First-principles data

Q: What does GFN1-xTB (tight binding) give for Ga substituting for Ge (site 3 of 6) in SnGe6Si3 (R3m) (1 in 18)?
A: The DOS within ~0.4 eV of E_F is 0.146 states/eV per atom.